Simulation summary

## rhombohedral Hf2Mn3Ir (No. 166), biaxial ε∥ = -1%, (11-20) plane
HSEsol results
remark: not the ground state
volume: 16.1 Å³/atom

## tetragonal HfTiN2O (No. 107)
r²SCAN results
volume: 15.7 Å³/atom